Simulation summary

Q: What does GLLB-SC give for an isolated sheet of ordered SnSe₀.₇₅Te₀.₂₅ (biaxially strained in plane by +2.25%)?
A: The electron effective mass is 0.21 m₀.

Task: estimate the r²SCAN+D3(BJ) result for AgH₄C₂N₃Se₂ (space group P2₁/c, monoclinic) (at the lattice parameters of AgH₄C₂N₃S₂).
Answer: electron effective mass 1.45 m₀